{"compound": "CuFeBi", "space_group": "P4/nmm", "system": "+1.6% uniaxial strain along [001], other dimensions held", "method": "LDA", "N(E) within ~0.2 eV of E_F [states/eV per atom]": 0.482, "spin polarisation in the vicinity of the Fermi level [%]": -13.65, "largest on-site spin moment [Bohr magnetons]": 2.348, "orbital magnetic moment of the most magnetic element [Bohr magnetons]": 0.122, "E_strain [meV/atom]": 1.418, "uniaxial tensile stress (negative in compression) [GPa]": 1.753}
{"compound": "Zr2MoAg", "space_group": "P4/mmm", "method": "LDA", "N(E) within ~0.2 eV of E_F [states/eV per atom]": 0.812, "⟨v_F⟩ [10⁵ m/s]": 3.868}
{"compound": "GeHf2O8Si", "space_group": "I-4m2, tetragonal", "method": "HSE06", "calculated minimum direct band gap [eV]": 6.968}
{"compound": "AgGa2IS3", "space_group": "Cm, monoclinic", "method": "LDA", "effective mass of electrons [m_0]": 0.19}
{"compound": "Al2As3In2N", "space_group": "Pmm2, orthorhombic", "system": "[001] axis strained uniaxially by +2%", "method": "r²SCAN", "largest Al–ligand distance in the first coordination shell [Å]": 1.908, "mean strain normal to the load axis [%]": -0.665}
{"compound": "Mg3Hg2Se5", "space_group": "I-4m2", "system": "-0.75% biaxial strain in the (001) plane", "method": "GGA-PBEsol", "atomic volume [Å³ per atom]": 27}
{"compound": "Ag2AlGaSe4", "space_group": "I-4", "system": "+1.6% biaxial strain in the (001) plane, other dimensions held", "method": "GGA-PBEsol", "calculated energy band gap [eV]": 0.6}
{"compound": "N3OSTi4", "space_group": "Cm, monoclinic", "system": "-0.8% isotropic strain within the (001) plane", "method": "r²SCAN", "atomic volume [Å³ per atom]": 12}
{"compound": "IrPt", "space_group": "I41/amd, tetragonal", "system": "using the IrCo cell parameters", "method": "LDA", "N(E) within ~0.2 eV of E_F [states/eV per atom]": 0.828, "⟨v_F⟩ [10⁵ m/s]": 5.960}
{"compound": "Pb4SSeTe2", "space_group": "Pmm2, orthorhombic", "method": "HSE06", "atomic volume [Å³ per atom]": 31}
{"compound": "GaNi3", "space_group": "I4/mmm, tetragonal", "system": "[110] axis strained uniaxially by +0.75%", "method": "SOGGA11", "⟨v_F⟩ [10⁵ m/s]": 1.568, "E_strain [meV/atom]": 0.084, "uniaxial tensile stress (negative in compression) [GPa]": 0.844}
{"compound": "Au2Ba3P4Zn2", "space_group": "P-3m1, trigonal", "system": "-3% isotropic strain within the (0001) plane", "method": "optB88-vdW", "N(E) within ~0.4 eV of E_F [states/eV per atom]": 0.196}
{"compound": "AsLaNNi2", "space_group": "Cmcm, orthorhombic", "method": "LAK", "N(E) within ~0.2 eV of E_F [states/eV per atom]": 0.646}
{"compound": "Cl2O2Sn2Zn", "space_group": "C2/m, monoclinic", "method": "LDA", "remark": "doubtful: it includes the strain energy of another functional's geometry", "formation energy [eV per atom]": -1.5}
{"compound": "CaCl3Li", "space_group": "Cmc21, orthorhombic", "system": "+3.38% shear, axes [001] and [010]", "method": "HSE06+D3", "mean nearest-neighbour distance [Å]": 2.456, "minimum distance from Cl to its nearest neighbors [Å]": 2.340, "largest Cl–ligand distance in the first coordination shell [Å]": 2.770}
{"compound": "Se6TiZr", "space_group": "P-1, triclinic", "method": "r²SCAN", "remark": "doubtful: it includes the strain energy of another functional's geometry", "formation energy [eV per atom]": -1.1}